formula & symmetry & system & theory & remark & result & experiment \\
\hline
YScCTe & P63mc & - & OFR2 & - & cell volume per atom 19.9 A^3/atom & - \\
tetragonal Co$_{2}$PtPd & P4/mmm & non-spin-polarized & LDA+SOC & - & density of electronic states g(E) within roughly 0.4 eV on either side of the Fermi level 2.158 states/eV per atom & - \\
Ti4GaC2S & P-6m2 & - & PBEsol+DMFT & - & largest local d moment surviving at long times in the paramagnet 0.074 Bohr magnetons; maximum equal-time d-shell moment 1.554 Bohr magnetons; quasiparticle mass enhancement 1.141 & - \\
tetragonal MoNi$_{5}$Al$_{4}$ & P4/mmm & - & HSE06 & - & density of electronic states g(E) within roughly 0.2 eV on either side of the Fermi level 0.372 states/eV per atom & - \\
tetragonal CsRb$_{3}$Pd$_{2}$H$_{8}$ & P$\bar{4}$ & at a pressure of 4 GPa & HSE06 & - & relative volume variation -18.29 % & - \\
rock-salt cadmium monosulfide & Fm$\bar{3}$m & -3% (110) biaxial strain & r2SCAN+D3(BJ) & - & calculated bandgap 0.46 eV & unstrained CdS (phase not stated): band gap = 2.4 eV (bulk crystal) \\
trigonal Ba$_{3}$Au$_{2}$Zn$_{2}$P$_{4}$ & P$\bar{3}$m1 & -1% (0001) biaxial strain & r2SCAN & - & cell volume per atom 24.0 A^3/atom & - \\
monoclinic In$_{2}$BP$_{2}$As & Cm & - & r2SCAN & - & formation energy per atom -0.13 eV atom⁻¹ & - \\
orthorhombic MgTa$_{2}$S$_{4}$ & Imm2 & at a pressure of 12 GPa & r2SCAN & - & calculated smallest direct gap 0.649 eV & - \\
orthorhombic Ca$_{2}$Pt$_{2}$Zn & Immm & - & PBEsol & without LO-TO splitting & ω$_{max}$(Γ) 222 1/cm & - \\
hexagonal FePdNi$_{6}$ & P$\bar{6}$m2 & - & OFR2 & - & density of electronic states g(E) within roughly 0.2 eV on either side of the Fermi level 1.350 states/eV per atom; spin polarisation of the electronic states near the Fermi level -75.14 %; largest local spin magnetic moment μ$_{spin}$ 2.964 Bohr magnetons & - \\
tetragonal In$_{3}$AlAs$_{2}$Sb$_{2}$ & P$\bar{4}$m2 & lattice fixed to that of In$_{3}$AlP$_{2}$Sb$_{2}$ & GW (G₀W₀@r2SCAN) & - & calculated smallest direct gap 0.985 eV & - \\
Cd2SnSTeSe & Cmcm & - & PBEsol & - & density of electronic states g(E) within roughly 0.4 eV on either side of the Fermi level 0.222 states/eV per atom & - \\
Zr5Ni2Ag & P-4m2 & - & r2SCAN & - & density of electronic states g(E) within roughly 0.2 eV on either side of the Fermi level 0.798 states/eV per atom & - \\
rhombohedral CIN & R3m & - & PET-MAD-S 1.6+D3(BJ) (machine-learned potential) & - & formation energy per atom 0.42 eV atom⁻¹ & formation enthalpy = 166.2 kJ/mol (298 K) \\
tetragonal Sc$_{2}$RuAu & P4$_{2}$/mmc & - & PBEsol & - & formation energy per atom -0.71 eV atom⁻¹ & - \\
tetragonal CoNi$_{3}$Ge$_{2}$ & P4mm & +2.4% (001) biaxial strain & r2SCAN & - & density of electronic states g(E) within roughly 0.2 eV on either side of the Fermi level 0.695 states/eV per atom; total energy per atom referenced to zero strain 9.957 meV atom⁻¹; avg. in-plane stress (+ = tension) 5.461 GPa & - \\
orthorhombic Co$_{3}$Ga$_{2}$Ge & Cmmm & ferromagnetic (001) planes stacked antiferromagnetically & PBEsol & - & magnetic moment 0.00 μB/atom & - \\
La8P4Se2S & C2/m & -2.4% uniaxial strain along [010] & MACE-MPA-0 (machine-learned potential) & - & cell volume per atom 28.5 A^3/atom & - \\
rhombohedral ordered GaTe$_{0.5}$S$_{0.5}$ & R3m & ε_[1$\bar{1}$00] = -2%, uniaxial & r2SCAN+D3(BJ) & - & total energy per atom referenced to zero strain 2.846 meV atom⁻¹; uniaxial stress σ (positive in tension) -1.708 GPa & - \\
monoclinic Zn$_{2}$Ga$_{2}$N$_{2}$SO & Pm & - & vdW-DF-C09 & - & effective mass of electrons 0.13 m_0 & - \\
tetragonal Sc$_{5}$Pt$_{4}$Li & P4/mmm & -2.4% (001) biaxial strain & r2SCAN & doubtful & total energy per atom referenced to zero strain 11.97 meV atom⁻¹ & - \\
orthorhombic Ti$_{6}$Co$_{5}$Ni & Immm & - & MACE-MPA-0 (machine-learned potential) & - & lowest Γ-point phonon frequency excluding acoustic modes (imaginary reported as negative) 56.45 1/cm & - \\
cubic ordered Zn$_{0.25}$Mg$_{0.75}$S & P$\bar{4}$3m & - & WC & - & polycrystalline shear modulus in the Voigt-Reuss-Hill approximation 15.17 GPa; VRH Young's modulus 38.13 GPa; c$_{11}$ 47.94 GPa; c$_{12}$ 15.29 GPa; c$_{44}$ 14.44 GPa & - \\
Ag4Zn2TiGeTe8 & C2 & - & SevenNet-0 (machine-learned potential) & - & formation energy per atom -0.28 eV atom⁻¹ & - \\
tetragonal CrNi$_{2}$Ga & P4/mmm & - & RPA@PBEsol & doubtful: it includes the strain energy of another functional's geometry & formation energy per atom -0.16 eV atom⁻¹ & - \\
tetragonal PdAl$_{6}$ & P4/mmm & - & LDA+SOC & - & cell volume per atom 16.4 A^3/atom & - \\
trigonal SrGaSiH & P3m1 & +2.4% (10$\bar{1}$0) biaxial strain & SOGGA & - & lowest Γ-point phonon frequency excluding acoustic modes (imaginary reported as negative) 125.1 1/cm & - \\
rhombohedral AgMnSe$_{2}$ & R3m & - & PBEsol & - & cell volume per atom 20.4 A^3/atom & - \\
rhombohedral Hf$_{2}$GaN & R3m & - & r2SCAN & - & density of electronic states g(E) within roughly 0.2 eV on either side of the Fermi level 0.323 states/eV per atom; average band velocity magnitude at E$_{F}$ 5.633 10⁵ m/s & - \\
Be4Mg2SeTe5 & Cm & at 2 GPa & PBEsol & - & cell volume per atom 23.7 A^3/atom & - \\
monoclinic Sr$_{2}$CuPBi & P2$_{1}$/m & - & r2SCAN & - & cell volume per atom 29.9 A^3/atom & - \\